Calculated properties

When Ca₃MgO₄ [Cmmm] is calculated with r2SCAN, the electronic contribution to the dielectric constant from r2SCAN is 3.48.
We ran r2SCAN on tricobalt boride(021) [Pnma] and found that its surface energy γ is 2.70 J m-2.
We ran r2SCAN on La₃₂PN₃₁ [Pm3̄m] and found that its magnetization M is 0.00 Bohr magnetons per atom.
We ran r2SCAN on the (10-10) surface of LaTaSi3 [P63/mmc] and found that its surface energy γ is 1.38 J m-2.
When Mg₂Rh₃Si(010) [Cmmm] is calculated with r2SCAN, the surface energy γ is 1.83 J m-2.
We ran r2SCAN+rVV10 on Er₂CuAl [Fm3̄m] and found that its shear elastic modulus is 37 GPa and its Young's modulus (Y) is 95 GPa.
When the (110) surface of zinc-blende InAs [F-43m] is calculated with r2SCAN, the ionization energy is 5.09 eV. Measurements on it find an ionisation energy of 5.31 eV (single crystal, (110) face, 2.5e+15 carriers per cm³, 300 K, photoelectric emission).
We ran HSE06 on Cu₂MgSiS₄ [I4̄2m] and found that its formation energy per atom is -0.86 eV per atom.
We ran r2SCAN on scandium digermanate [P1̄] and found that its crystallographic density D_x is 4.55 g/cc, its energy above the convex hull of competing phases is 55 meV/atom and its cohesive energy per atom is 5.96 eV per atom.
We ran BEEF-vdW, on RPBE's structures on Ta₂Co(211) [I4/mcm] and found that its BEEF-vdW hydrogen adsorption energy E_ads is -0.90 eV.
When the (221) surface of FeAl6 [Cmcm] (no spin) is calculated with r2SCAN, the workfunction is 4.41 eV.
We ran r2SCAN on NiCuAl [Cmcm] and found that its cell volume per atom is 11.7 Å^3/atom.